Simulation summary

polar orthorhombic (Pca21) HfO2 with La on 6.25% of the cation sites and compensating vacancies on 1.56% of the O sites, (001)-oriented film at -2% epitaxial strain, biaxial, one Hf30La2O63 special quasirandom structure, uniform switching in which polar layers become spacers and vice versa; DFT-r2SCAN (remark: not checked against measurements); switching barrier 80.9 meV per formula unit; energy of the reversed state relative to the start, with the dopants left in place 40.3 meV per formula unit; spontaneous polarization (half the charge switched along c) 53.2 μC/cm²
wurtzite-structure GaN containing 4.17 at.% zinc and 4.17 at.% germanium relative to total cations, no applied stress, one quasirandom Ga44Zn2Ge2N48 supercell, lowest-energy route found for polarity inversion of 48 f.u., path unconstrained; DFT (LDA) (remark: not checked against measurements); switching barrier 120.8 meV per formula unit
oxygen-deficient ferroelectric o-phase Hf0.75Zr0.25O2 (Pca2_1), uncompensated, O-site vacancy fraction 6.25%, 0 GPa, one Hf24Zr8O60 quasirandom supercell, spatially uniform +P to −P switching, tetragonal pathway; HSE06 on r2SCAN+rVV10 geometries (remark: not checked against measurements); switching barrier 75.4 meV per formula unit
polar orthorhombic (Pca21) Hf0.5Zr0.5O2 with Zn on 3.12% of the cation sites and compensating vacancies on 1.56% of the O sites, (111) film at +2% biaxial strain, one quasi-random Zr16Hf15ZnO63 cell, uniform polarization reversal with oxygen crossing the cation planes, through Pbcm; DFT (LDA) (remark: not checked against measurements); switching barrier 153.5 meV per formula unit; energy of the reversed state relative to the start, with the dopants left in place -1.9 meV per formula unit; spontaneous polarization (half the charge switched along c) 69.4 μC/cm²
Pca2₁ ZrO2 with 3.12% Y on cation sites and 1.56% Cl on anion sites, 0 GPa, one Zr31YO63Cl quasirandom supercell, spatially uniform +P to −P switching, tetragonal pathway; DFT-r2SCAN (remark: not checked against measurements); switching barrier 49.1 meV per formula unit; energy of the reversed state relative to the start, with the dopants left in place 5.7 meV per formula unit; spontaneous polarization (half the charge switched along c) 50.5 μC/cm²
w-AlN:Y with Y at 8.33% of cation sites, (0001) film with εxx = εyy = 0% in the film plane, one Al44Y4N48 SQS supercell, all dipoles reversed together via the layered hexagonal structure; HSE06 on r2SCAN+rVV10 geometries (remark: not checked against measurements); switching barrier 401.5 meV per formula unit
polar Pca2₁ phase of ZrO2 with 6.25 cat.% Zn and 6.25 cat.% Mo, zero external stress, one special quasi-random Zr28Zn2Mo2O64 cell, domain-wall-free switching with interchange of the spacer and polar layers; DFT-PBEsol (remark: not checked against measurements); switching barrier 27.8 meV per formula unit; energy of the reversed state relative to the start, with the dopants left in place 12.1 meV per formula unit; spontaneous polarization (half the charge switched along c) 47.3 μC/cm²
polar orthorhombic (Pca21) ZrO2 with Ga on 6.25% of the cation sites and compensating vacancies on 1.56% of the O sites, (001)-oriented film at -3% epitaxial strain, biaxial, one Zr30Ga2O63 special quasirandom structure, uniform switching through the t-phase; DFT-r2SCAN (remark: not checked against measurements); switching barrier 55.3 meV per formula unit; energy of the reversed state relative to the start, with the dopants left in place 39.2 meV per formula unit; spontaneous polarization (half the charge switched along c) 53.2 μC/cm²
polar orthorhombic (Pca21) Hf0.5Zr0.5O2 with Mg on 6.25% of the cation sites and compensating vacancies on 3.12% of the O sites, (111) film, biaxial strain ε = -2%, one Hf15Zr15Mg2O62 quasirandom cell, lowest-lying unconstrained +P to −P path found, 32 f.u.; DFT-PBEsol (remark: not checked against measurements); switching barrier 16.3 meV per formula unit
polar orthorhombic (Pca21) ZrO2 with Ge on 6.25% of the cation sites and Sn on 6.25% of the cation sites, stress-free, one quasi-random Zr28Ge2Sn2O64 cell, uniform polarization reversal with oxygen crossing the cation planes, through Pbcm; DFT-PBEsol (remark: not checked against measurements); switching barrier 142.9 meV per formula unit; energy of the reversed state relative to the start, with the dopants left in place 0.1 meV per formula unit; spontaneous polarization (half the charge switched along c) 79.8 μC/cm²
wurtzite ZnO with Cd on 8.33% of the cation sites, (0001) film at 0% biaxial strain, one quasi-random Zn44Cd4O48 cell, uniform polarization reversal through the layered hexagonal structure; r2SCAN+rVV10 (remark: not checked against measurements); switching barrier 245.5 meV per formula unit; energy of the reversed state relative to the start, with the dopants left in place 0.0 meV per formula unit; spontaneous polarization (half the charge switched along c) 83.3 μC/cm²
polar orthorhombic (Pca21) HfO2 with Nd on 6.25% of the cation sites and compensating vacancies on 1.56% of the O sites, (111) film, biaxial strain ε = 0%, one Hf30Nd2O63 quasirandom cell, lowest-lying unconstrained +P to −P path found, 32 f.u.; DFT (LDA) (remark: not checked against measurements); switching barrier 46.3 meV per formula unit
polar orthorhombic (Pca21) HfO2 with In on 6.25% of the cation sites and compensating vacancies on 1.56% of the O sites, (001) film, biaxial strain ε = 0%, one Hf30In2O63 quasirandom cell, lowest-lying unconstrained +P to −P path found, 32 f.u.; HSE06 on r2SCAN+rVV10 geometries (remark: not checked against measurements; the path passes a structure below both polar states); switching barrier 40.6 meV per formula unit
wurtzite ZnO with Be on 8.33% of the cation sites, (0001) film at +2% biaxial strain, one quasi-random Zn44Be4O48 cell, uniform polarization reversal through the layered hexagonal structure; DFT (LDA) (remark: not checked against measurements); switching barrier 179.3 meV per formula unit; energy of the reversed state relative to the start, with the dopants left in place 0.0 meV per formula unit; spontaneous polarization (half the charge switched along c) 82.1 μC/cm²
polar orthorhombic (Pca21) HfO2 with Gd on 6.25% of the cation sites and compensating vacancies on 1.56% of the O sites, (001) film, biaxial strain ε = 0%, one Hf30Gd2O63 quasirandom cell, lowest-lying unconstrained +P to −P path found, 32 f.u.; DFT-PBEsol (remark: not checked against measurements; the path passes a structure below both polar states); switching barrier 31.2 meV per formula unit